When a Cl atom (no bond to the surface; accepting 3 H bonds from N) of reacted HCl (split into Cl (with no bond to the surface) and H (on N)) on α-cristobalite SiO$_{2}$(101) with a surface NH$_{2}$ density of 4.9 nm⁻² (0.61 nm⁻² coverage) is calculated with r2SCAN+rVV10 (remark: one of several forms of this termination; the surface is metastable, as it has a lower form; other products may be lower), the shortest hydrogen-bond length from H to its acceptor (accepted from N) is 1.83 Å and the height above the adsorbate-free surface's top heavy atom is 1.7 Å.